First-principles data

amorphous InGaZnO₄, O atom (bonded to 1 In and 2 Ga; 2.71 Å from the defect) at interstitial H (charge -1; as a hydroxyl; nearest metals Ga at 2.2 Å, Zn at 2.4 Å, Ga at 2.4 Å, In at 2.9 Å and Ga at 3.0 Å)
functional: DFT-r2SCAN
remark: not checked against measurements; a learned potential made the glass; metals trap two of the electrons, and in HSE06 such forms are almost never as stable as charge +1; includes a lasting rearrangement of the glass; without the cell's charged background, about 0.2 eV higher per unit of positive charge; with the core hole its sign may differ
initial-state O 1s core-level shift (CLS) from the mean O binding energy in the defect-free film: 0.23 eV
ΔEB(O 1s, initial state) with respect to the same site in the defect-free cell: -0.02 eV